Zr2CoNiSi2 (space group R-3m) by hybrid DFT (HSE06) -> formation energy -0.25 eV per atom
ZrV2NiSi2 (space group R-3m) by DFT (r2SCAN) -> formation energy -0.13 eV per atom
ordered LaP0.8As0.2 (space group Immm) by SevenNet-0 (machine-learned potential) -> formation energy -1.58 eV per atom
SnPt2SeS2 (space group C2/m) by r²SCAN+rVV10 -> formation energy -0.48 eV per atom
PdNi3GeSi3 (space group R3) by N12 (remark: doubtful: it includes the strain energy of another functional's geometry) -> formation energy -0.53 eV per atom
Mg3Zn3Se4Te2 (space group P3m1) by hybrid DFT (HSE06) -> formation energy -1.00 eV per atom
TiNb2PtCu6 (space group P4mm) by PET-OMat-S (machine-learned potential) -> formation energy -0.07 eV per atom
TaNbWMo (space group P4222) by hybrid DFT (HSE06) (remark: doubtful: it includes the strain energy of another functional's geometry) -> formation energy -0.12 eV per atom
BeHg3STe3 (space group R3m) by DFT (r2SCAN) -> formation energy -0.19 eV per atom
W2Mo2S5Te3 (space group P3m1) by HSE06+D3(BJ) (remark: doubtful: it includes the strain energy of another functional's geometry) -> formation energy -0.66 eV per atom
Ta2WS4Te2 (space group P3m1) by r²SCAN-L (remark: doubtful: it includes the strain energy of another functional's geometry) -> formation energy -0.78 eV per atom
Cs4MgCdGe2 (space group C2/m) by PET-MAD-S 1.6+D3(BJ) (machine-learned potential) -> formation energy -0.19 eV per atom